DFT results

* orthorhombic Ca4K4AsP3 in Pmm2: PBE0 (remark: doubtful: it includes the strain energy of another functional's geometry) energy relative to the I4mm order 0.110 meV/atom